Computed values

Crystal  Space group  System  Functional  Remark  Result
BN  F-43m  vanadium (V, which isn't a vacancy) on B's site, charge 0, spin 1, about Td symmetry, nucleus: N with 3 B at 1.52 Å and 1 V at 1.83 Å, 1.83 Å from the atom with the most spin, mean of 4 alike  HSE  -  smallest-magnitude principal value of the ¹⁴N hyperfine tensor -3.32 MHz; ¹⁴N HFC principal value Aii (second largest in magnitude) -3.32 MHz; principal ¹⁴N hyperfine coupling constant of largest magnitude -4.25 MHz; part of the ¹⁴N hyperfine constant a_iso due to core-electron spin polarization 0.55 MHz
uncovered Ag(111) surface  -  reaction NH3 → NH2* + H* (dissociative adsorption), 1.15 nm² surface cell  transition-state theory on RPBE//r2SCAN+rVV10  r2SCAN+rVV10 missed its lab check on barriers  log10(rate/s⁻¹) per free site from the gas at 1 Torr, 100 °C -25.7; log10(rate/s⁻¹) per free site from the gas at 1 Torr, 200 °C -19.7; log10(rate/s⁻¹) per free site from the gas at 1 Torr, 300 °C -15.7; log10(rate/s⁻¹) per free site from the gas at 1 Torr, 400 °C -12.9